Simulation summary

clean (111) surface of rhodium, surface Rh atom (bonded to 9 Rh, and to C and W of the adsorbate; level with the adsorbate-free surface's top heavy atom; one of 3 alike) beside the adsorbed product of the step W(CO)5* → W(CO)4* + CO* (earlier: W(CO)6 dissociates at its bond to CO), θ = 1.01 nm⁻² | r2SCAN ΔSCF on r2SCAN+rVV10 geometries (remark: its lab check passed, but had no case like this; the product may have lower forms) | E_B(Rh 3d5/2) (E_F = 0, calibrated to one experimental line) 307.20 eV | E_B(Rh 3d5/2) − E_B(substrate Rh 3d5/2) -0.02 eV | Rh 3d5/2 CLS in the initial-state approximation, relative to the substrate peak -0.27 eV | Rh 3d5/2 XPS shift due to final-state effects, measured from the substrate's own peak 0.25 eV